First-principles data

Formula; Symmetry; System; Theory; Remark; Result
alpha-Ga; -; -; r2SCAN+D3(BJ); -; near-Fermi-level density of states (DOS, window half-width ≈ 0.2 eV) 0.178 states/eV per atom
Fe1 Mn1 Ni1 Pd1; P3m1; -; DFT (PBEsol); -; "near-Fermi-level density of states (DOS, window half-width ≈ 0.2 eV) 1.284 states/eV per atom; mean carrier speed at the Fermi energy 2.679 10⁵ m/s; Drude plasma energy ħω_p averaged over directions 5.344 eV; ab-plane unscreened plasma frequency 5.984 eV; ω_p ∥ c 3.753 eV; direction-averaged ρλ 5.951 10⁻¹⁶ Ω m²"
CrMoN2; R-3m; -; DFT (PBEsol); not the ground state; "near-Fermi-level density of states (DOS, window half-width ≈ 0.2 eV) 0.654 states/eV per atom; mean carrier speed at the Fermi energy 3.575 10⁵ m/s; spin polarization ratio near the Fermi energy 38.11 %; largest atomic spin magnetic moment 2.517 μ_B"
Ge1 Sn1; P6₃/mmc; -; WC; doubtful; near-Fermi-level density of states (DOS, window half-width ≈ 0.2 eV) 0.496 states/eV per atom
Co1 Cu1 Ni1 Sn1; F4̄3m; -; DFT-LDA; -; "near-Fermi-level density of states (DOS, window half-width ≈ 0.2 eV) 0.876 states/eV per atom; mean carrier speed at the Fermi energy 3.541 10⁵ m/s; spin polarization ratio near the Fermi energy -16.68 %; largest atomic spin magnetic moment 0.283 μ_B"
EuSnNSb; P3m1; -; PW91; doubtful; "near-Fermi-level density of states (DOS, window half-width ≈ 0.2 eV) 0.417 states/eV per atom; spin polarization ratio near the Fermi energy 16.72 %"
Nb1 P1; P6̄m2; -2.25% biaxial strain in the (10-10) plane, other dimensions held; optB88-vdW; -; "near-Fermi-level density of states (DOS, window half-width ≈ 0.2 eV) 0.349 states/eV per atom; mean carrier speed at the Fermi energy 3.185 10⁵ m/s; strain energy per atom 24.58 meV per atom; mean in-plane stress σ_∥ (positive = tensile) -11.26 GPa"
Al1 As2 In1; P3̄m1; on the lattice of GaAlAs2; LDA+SOC; -; "near-Fermi-level density of states (DOS, window half-width ≈ 0.2 eV) 0.301 states/eV per atom; mean carrier speed at the Fermi energy 6.795 10⁵ m/s"
Ge1 Ni6 Si2; P6̄; at 10 GPa; DFT-LDA; -; near-Fermi-level density of states (DOS, window half-width ≈ 0.2 eV) 0.344 states/eV per atom
Na1 Sn2; Fmmm; -; PW91; -; "near-Fermi-level density of states (DOS, window half-width ≈ 0.2 eV) 0.435 states/eV per atom; mean carrier speed at the Fermi energy 9.274 10⁵ m/s"
Ge1 Si1; P6₃/mmc; -; r2SCAN+SOC; -; near-Fermi-level density of states (DOS, window half-width ≈ 0.2 eV) 0.335 states/eV per atom
beta-TiPt; -; -; AM05+SOC; -; "near-Fermi-level density of states (DOS, window half-width ≈ 0.2 eV) 1.370 states/eV per atom; mean carrier speed at the Fermi energy 3.777 10⁵ m/s"
Co2 Ni1 Si6; I4/mmm; +1% uniaxial strain along [100]; DFT (r2SCAN); -; "near-Fermi-level density of states (DOS, window half-width ≈ 0.2 eV) 0.226 states/eV per atom; strain energy per atom 0.982 meV per atom; tension-positive uniaxial stress 2.415 GPa"
Ge3 Ni4 Si1; Pm; +2% uniaxial strain along [010], other dimensions held; DFT (r2SCAN); -; "near-Fermi-level density of states (DOS, window half-width ≈ 0.2 eV) 0.273 states/eV per atom; strain energy per atom 3.345 meV per atom; tension-positive uniaxial stress 4.115 GPa"
ZrMoN2; P-3m1; +2% uniaxial strain along [1-100]; PBE+SOC; -; "near-Fermi-level density of states (DOS, window half-width ≈ 0.2 eV) 0.353 states/eV per atom; mean carrier speed at the Fermi energy 3.219 10⁵ m/s"
Co2Si; P63/mmc; -; DFT-LDA; -; near-Fermi-level density of states (DOS, window half-width ≈ 0.2 eV) 0.898 states/eV per atom
Al1 Au1 Cd1 O4; R3m; -; WC; -; near-Fermi-level density of states (DOS, window half-width ≈ 0.2 eV) 0.274 states/eV per atom
cubic perovskite SrNbO3; Pm-3m; -2.25% biaxial strain in the (001) plane, other dimensions held; DFT (PBE); doubtful; near-Fermi-level density of states (DOS, window half-width ≈ 0.2 eV) 0.234 states/eV per atom
C1 N4 Ta2 W3; P6̄m2; +2% biaxial strain in the (11-20) plane, other dimensions held; DFT (PBEsol); -; "near-Fermi-level density of states (DOS, window half-width ≈ 0.2 eV) 0.398 states/eV per atom; strain energy per atom 22.57 meV per atom; mean in-plane stress σ_∥ (positive = tensile) 16.82 GPa"
In2Cu; P4/mmm; at 20 GPa; SCAN; -; near-Fermi-level density of states (DOS, window half-width ≈ 0.2 eV) 0.260 states/eV per atom
Hf1 Se2 Te2 Zr1; -; isolated sheet; DFT (PBE); -; near-Fermi-level density of states (DOS, window half-width ≈ 0.2 eV) 0.215 states/eV per atom
FeNiB2; Pmc21; +2.25% shear strain between [001] and [010]; DFT (PBE); doubtful; near-Fermi-level density of states (DOS, window half-width ≈ 0.2 eV) 0.216 states/eV per atom
As4 Co1 Cr3; P2/m; -; revPBE; -; "near-Fermi-level density of states (DOS, window half-width ≈ 0.2 eV) 0.689 states/eV per atom; spin polarization ratio near the Fermi energy 0.88 %; largest atomic spin magnetic moment 2.345 μ_B"
Au1 Pd1; R3̄m; -1% biaxial strain in the (10-10) plane; DFT (PBEsol); -; "near-Fermi-level density of states (DOS, window half-width ≈ 0.2 eV) 0.653 states/eV per atom; mean carrier speed at the Fermi energy 5.086 10⁵ m/s; strain energy per atom 2.528 meV per atom; mean in-plane stress σ_∥ (positive = tensile) -2.520 GPa"